Computed values

r2SCAN+rVV10 run on low-cristobalite SiO2(101) carrying 4.9 single (Q³) SiOH groups per 100 Å², reaction O-SiH3* + H → O-SiH2* + H2 (hydrogen abstraction by a radical; following O-H* + SiH3(NiPr2) → O-SiH3* + HNiPr2; the grafted Si is bonded to one O of the surface), 1.63 nm² supercell finished: E_HOMO (slab, vs. vacuum, after reaction, any gas product removed) = -5.64 eV, E_LUMO of the reacted slab vs. vacuum (any gas-phase product removed) = -3.16 eV, Δμ_⊥ per cell after the step vs. the surface before it (positive outward, any gas product removed) = -0.03 e Å